SrCr₂O₇ in P4₂/nmc, no. 137 by r2SCAN => formation energy from the elements -2.2 eV atom⁻¹